compound; space group; theory; largest Pockels coefficient [pm/V]; largest n3r [pm/V]; largest n3r over the permittivity along the field [pm/V]
ordered MgSe0.5S0.5; P-4m2; DFT-r2SCAN; 0.10; 0.80; 0.12
lithium strontium orthosilicate; P3_121; DFT-r2SCAN; 0.05; 0.22; 0.03